Simulation summary

compound, space group, case, theory, remark, result
HCOOH(ads) → CHOH(ads) + O(ads) on Me-amd-precovered (3.1 nm⁻²) Ru(0001), -, "1.59 nm² cell, Me-amd: N,N'-dimethylacetamidinate", RPBE//rev-vdW-DF2, "the reactant is unbound in this method, so this means little", activation barrier from the adsorbed reactant 1.34 eV
a-In-Ga-O (cation ratio In:Ga = 2:1), -, "H atom (of a hydroxyl; nearest O at 0.969 and 2.22 Å; its O has In at 2.15 Å (which has 6 O), In at 2.16 Å (6 O)) at interstitial H (charge +1; as a hydroxyl; nearest metals In at 2.5 Å, In at 2.6 Å, In at 2.8 Å, Ga at 2.9 Å and In at 3.0 Å)", LAK on r2SCAN geometries, "such values missed their lab check, which had only other elements; a learned potential made the glass; includes a lasting rearrangement of the glass", quadrupole coupling C_Q of ²H 0.290 MHz; field-gradient asymmetry η 0.04
the reaction Si2Cl6* → SiCl2SiCl3* + Cl* on Si-terminated NiSi2(111) precovered with 5.2 CO per nm², -, 1.15 nm² cell, RPBE//rev-vdW-DF2, "the surface itself rearranges; the reactant is unbound in this method, so this means little", activation barrier from the adsorbed reactant 1.94 eV
amorphous In-Ga-Zn-O (In:Ga:Zn = 5:1:3), -, "In atom (bonded to 5 O at 2.07 to 2.25 Å), quenched structure 6, no defects", r2SCAN with semicore states, "such values missed their lab check, which had only other elements; a learned potential made the glass", quadrupole coupling C_Q of ¹¹⁵In -132 MHz
Si4O5N2 on Si(001), -, "Si dangling bond (backed by three Si, a model of the Pb1 centre) with added O (charge +1; 0.5 Å into the Si from the interface; nearest its centre are O at 0.8 Å, Si at 0.8 Å and Si at 2.4 Å) in a stack", PBEsol on HSE06 geometries, atoms' shifts narrowly missed their lab check; one small model of the interface, "initial-state O 1s binding-energy shift caused by the defect (one atom 3.2 Å from the defect's centre, the lower in value of 2 sorts there) 0.22 eV; initial-state O 1s binding-energy shift caused by the defect (one atom 3.2 Å from the defect's centre, the higher in value of 2 sorts there) 0.84 eV; initial-state O 1s binding-energy shift caused by the defect (one atom 3.3 Å from the defect's centre) 0.35 eV; initial-state Si 2p binding-energy shift caused by the defect (one atom 3.8 Å from the defect's centre, the lower in value of 2 sorts there) 0.28 eV; initial-state Si 2p binding-energy shift caused by the defect (one atom 3.8 Å from the defect's centre, the higher in value of 2 sorts there) 0.42 eV; initial-state N 1s binding-energy shift caused by the defect (one atom 3.8 Å from the defect's centre) 0.97 eV"
monoclinic (P21/c) HfO2 with La on 6.25% of the cation sites and H on 3.12% of the anion sites, -, "stress-free, one quasi-random Hf30La2O62H2 cell", r2SCAN+rVV10, -, density 9.883 g/cm³; effective polar phonon frequency 341 cm-1
2H-MoS2, P63/mmc, "Cl on S's site next to O on S's site, 2H polytype, at the measured lattice, charge 0, Cs symmetry, local vibrational mode: the 2nd highest of 3", RPBE, -, harmonic wavenumber 486 cm-1
gallium nitride, -, "F_{N}–Mn_{Ga}, charge +1, spin 5/2, about Cs symmetry, nucleus: Mn with 3 N at 2.02 to 2.03 Å and 1 F at 2.29 Å, part of the defect and with the most spin", HSE06, "transition-metal guests' couplings missed their lab check; the orbital term is left out, and may be large", principal ⁵⁵Mn hyperfine value (smallest in size) -56.2 MHz; principal ⁵⁵Mn hyperfine value (middle in size) -56.2 MHz; principal ⁵⁵Mn hyperfine value (largest in size) -70.7 MHz; core-polarization part of the isotropic ⁵⁵Mn hyperfine coupling -225 MHz
amorphous SrTiO3, -, "reaction Sr-O + NH3 → Sr-NH2 + H-O of one molecule with one Sr-O bond, at one 2.5 Å bond picked as typical, with the attacked Sr bonded to 8 O, and the leaving O to 1 Ti and 4 Sr at angles of 87°, 95°, 104° and 105° to the bond", PBE0-D3(BJ) on r2SCAN+rVV10 geometries, a learned potential made the glass, "calculated gap of the cell at Γ (before the molecule comes) 5.65 eV; calculated gap of the cell at Γ (with the molecule beside it, before it reacts) 5.60 eV"
amorphous In-Ga-Zn-O (In:Ga:Zn = 4:1:1), -, "O atom (bonded to 2 In and 1 Ga; 3.69 Å from the defect) at interstitial H (charge +1; as a hydroxyl; nearest metals Zn at 2.4 Å, Zn at 2.5 Å, In at 2.6 Å, Ga at 2.6 Å and Ga at 2.8 Å)", r²SCAN, "not checked against measurements; a learned potential made the glass; without the cell's charged background, about 0.2 eV higher per unit of positive charge; with the core hole its sign may differ", initial-state O 1s binding-energy shift (relative to its element's mean in the defect-free film) -0.07 eV; initial-state O 1s binding-energy shift (relative to the same atom without the defect) 0.10 eV
amorphous In-Ga-Zn oxide (In:Ga:Zn = 2:1:3), -, "Zn atom (with a share of the trapped electrons; neighbours O at 1.92, 1.97 and 1.97 Å; nearest metal In at 2.80 Å; 4.25 Å from the defect) at interstitial H (charge -1; as a hydroxyl; nearest metals Zn at 2.5 Å, In at 2.7 Å, Zn at 2.7 Å, Zn at 2.8 Å and In at 3.1 Å)", LAK ΔSCF on r2SCAN geometries, "not checked against measurements; a learned potential made the glass; metals trap two of the electrons, and in HSE06 such forms are almost never as stable as charge +1; includes a lasting rearrangement of the glass; without the cell's charged background, about 0.2 eV higher per unit of positive charge", core-level Zn 2p binding-energy shift (relative to its element's mean in the defect-free film) 0.25 eV
the aqueous cleavage of the Si-N bond of SiF3-N(SiH3)2 (a cluster model of silicon nitride) by acid hydrolysis with H3O⁺, -, "1 further explicit water, etchant at 1 mol/L, associative path", ωB97M-V/C-PCM//B3LYP-D4, this method missed its lab check; with so few waters the barrier may be far off; ωB97M-V's Si-N barriers are far below those from measured etch rates, "Gibbs energy barrier at 25 °C (largest rise from the reactants or any minimum reached first) 101.6 kJ/mol; log10 of the Eyring rate per bond in s⁻¹ (25 °C, 1 mol/L of etchant) -5.0"
water-induced Si–Si bond scission in the Si(OH)3-SiH2F cluster model of silicon in aqueous solution, -, "associative mechanism, in pure water, 3 extra water molecules treated explicitly", ωB97M-V/C-PCM//B3LYP-D4, this method missed its lab check; the change with temperature is unreliable, "log10 of the Eyring rate per bond in s⁻¹ (80 °C, in pure water) -4.1; log10 of the Eyring rate per bond in s⁻¹ (160 °C, in pure water) -2.7"
"silicon (001) (clean, 2x1 reconstruction)", -, "band of the Ge-Si stretch of SiH bonded to two Cl and Ge (one mode per cell) at the reacting site after the step SiH2Cl2(g) → SiHCl2* + H* (at the two atoms of one dimer (bare Ge and bare Ge)), A_cell = 2.4 nm²", r2SCAN+rVV10, the product may have lower forms, harmonic wavenumber 354 cm-1; harmonic wavenumber with D in place of H 341 cm-1
amorphous In-Ga-Zn-O (In:Ga:Zn = 1:2:1), -, "O atom (bonded to 2 Ga and 1 Zn; 2.85 Å from the defect) at an O vacancy holding two H (charge +2; as one H on metal and a hydroxyl; the missing O was bonded to 1 In, 1 Ga and 1 Zn; nearest metals Zn at 1.9 Å, Ga at 2.1 Å, In at 2.9 Å, Ga at 3.3 Å and Ga at 3.3 Å)", LAK on r2SCAN geometries, such values missed their lab check; a learned potential made the glass, quadrupole coupling C_Q of ¹⁷O 4.59 MHz
SiH3 on silicon-terminated tetragonal MoSi2(112) with a pre-existing (CH3)3CN coverage of 2.4 per nm², -, lateral cell area: 1.65 nm², r2SCAN+rVV10//rev-vdW-DF2, the same calculation in rev-vdW-DF2 missed its lab check on clean surfaces; the clean surface's cell may differ in width, change in adsorption energy from the clean surface (positive if weaker) 0.31 eV